{"compound": "clean NiSi(010) slab (Miller indices referred to the Pnma cell with b shortest)", "system": "C atom (bonded to 3 H and N; one of 4 alike) of intact adsorbed Zr(NEtMe)4, coverage = 0.44/nm2", "method": "RPBE ΔSCF on r2SCAN+rVV10 geometries", "remark": "not checked against measurements; the thin slab distorts; the surface is metastable, as it has a lower form; partly dissociated, with a bond stretched by over 18%", "core-level C 1s binding-energy shift (relative to C bonded to 3 H and N in gaseous Zr(NEtMe)4, a mean over 4 such atoms, after adding the adsorbate-free surface's work function) [eV]": -0.86}
{"compound": "wurtzite GaN", "system": "Fe-Mg pair (Fe_{Ga}–Mg_{Ga}), charge 0, spin 2, about Cs symmetry, nucleus: Ga with 4 N at 1.91 to 1.98 Å, 3.21 Å from the atom with the most spin, mean of 2 alike", "method": "DD-PBE0 on HSE06 geometries", "remark": "the isotropic part lacks core polarization", "isotropic ⁶⁹Ga hyperfine coupling a [MHz]": 10.5, "axial ⁶⁹Ga hyperfine coupling b (A∥ = a + 2b) [MHz]": 1.12}
{"compound": "adsorbate-free Cu(100)", "system": "surface Cu atom (bonded to 8 Cu, and to 2 O of the adsorbate; level with the adsorbate-free surface's top heavy atom) beside reacted H2O2 (split into 2 × OH (on Cu)), coverage = 0.99/nm2", "method": "r2SCAN on r2SCAN+rVV10 geometries", "remark": "other products may be lower", "Bader charge of Cu (ground state) [e]": 0.32, "Bader charge of Cu (with the core hole, counting its charge) [e]": 0.82}
{"compound": "adsorbate-free Ta(110)", "system": "reaction F* + BF2* → BF3 (ligand's removal by a reducing agent's fragment; following BF3 → BF2* + F*; the grafted B is bonded to three Ta of the surface), periodic surface cell, 1.23 nm²", "method": "transition-state theory on RPBE//r2SCAN+rVV10", "remark": "not checked against measurements", "log10 of the rate constant of crossing the barrier in s⁻¹ (100 °C)": 3.4, "log10 of the rate constant of crossing the barrier in s⁻¹ (200 °C)": 5.3, "log10 of the rate constant of crossing the barrier in s⁻¹ (300 °C)": 6.4, "log10 of the rate constant of crossing the barrier in s⁻¹ (400 °C)": 7.3}